Compound & Symmetry & System & Functional & Maximum local spin moment [μ_B] \\
\hline
orthorhombic CrSBr & Pmmn & atomically thin sheet, 2 monolayers & DFT-LDA & 3.018 \\
cubic Cs2MoTlF6 & Fm-3m & - & HSE06@PBE & 2.453 \\